Task: estimate the MACE-MPA-0 (machine-learned potential) result for Al2In2Sb3N (Cmm2).
Answer: incompressibility 54 GPa

Q: What does r²SCAN+D3(BJ)-ATM give for Li2BaGeSe4 (I-42m)?
A: The incompressibility is 38 GPa.

Task: estimate the MACE-MPA-0 (machine-learned potential) result for NiCoMn2P2 (Pmn21).
Answer: incompressibility 130 GPa

Task: estimate the EAM (force field) result for Al5Ni2 (P63/mmc) (remark: doubtful: it relaxed to a cell whose proportions differ from the given one's by over 8%).
Answer: incompressibility 86 GPa